Simulation summary

With r²SCAN, we obtain for hexagonal Ca2Cu3Si (P63/mmc) a shear modulus of 43.0 GPa, a Young's modulus of 109 GPa, a Poisson ratio of 0.26, a density of 4.87 g/cm³, a hydrostatic bulk modulus of 76.6 GPa and a universal anisotropy index of 0.17.

With r²SCAN+rVV10, we obtain for orthorhombic SrSn2Se4 (Cmcm) an electrons per atom (filled shells, Sn 5s) of 1.6, a band centre from the Fermi level (filled shells, Sn 5s) of -6.88 eV, an electrons per atom (filled shells, Sn 5p) of 1.9, an electrons per atom (filled shells, Se 4p) of 4.7 and a band centre from the Fermi level (filled shells, Se 4p) of -2.91 eV.

With r²SCAN, we obtain for monoclinic Sc8SbTe3 (Pm) a nearest neighbours (Sc–Te) of 2.86 Å and a nearest neighbours (Sc–Sb) of 2.90 Å.

Calculations on InVSbO6 (C2/c) with r²SCAN+U yield a site moments (V) of 0.81 μB.

Calculations on Ni6CuAl5 (Immm) with r²SCAN yield a colour CIELAB (L*) of 72, a colour CIELAB (a*) of 2, a colour CIELAB (b*) of 8 and a colour CIELAB (C*) of 8.

Calculations on tetragonal Y2RuZn (P4/mmm) with r²SCAN yield a field gradient Vzz (Zn) of -0.63 ×10²¹ V/m², a field gradient's asymmetry (Zn) of 0.00, a quadrupole coupling size (Zn) of 1.87 MHz and a highest NQR line (Zn) of 0.560 MHz.

Calculations on monoclinic BaSrSiS4 (P21/m) with r²SCAN + SOC yield a valence spin splitting of 0.00 meV, a valence spin splitting coefficient α of 0.00 eV Å, a conduction spin splitting of 0.00 meV and a conduction spin splitting coefficient α of 0.00 eV Å.

Calculations on trigonal RbNaRhCl6 (P312) with r²SCAN+rVV10 yield a mean spins with what they induce (Rh) of 1 μB.

With HSE06, we obtain for C16H28Mg3N2O24 (P-1) a calculated least direct gap of 4.48 eV and a calculated band gap with spin-orbit coupling of 4.48 eV.

Calculations on orthorhombic Nb3Ni4Ge4 (Immm) with r²SCAN yield a calculated band gap of 0.00 eV.

Calculations on cubic Fr2NaCmF6 (Fm-3m) with r²SCAN yield a sizes of spin moments (with spin-orbit coupling, Cm) of 6.18 μB and a net spin moment (with spin-orbit coupling) of 6.83 μB per formula unit.

With r²SCAN+rVV10, we obtain for triclinic CdC2O2N2H6I2 (P-1) a mean Bader charge (Cd) of 1.08 e, a mean Bader charge (C) of 1.53 e, a mean Bader charge (O) of -1.26 e, a mean Bader charge (N) of -1.34 e, a mean Bader charge (H) of 0.36 e and a mean Bader charge (I) of -0.54 e.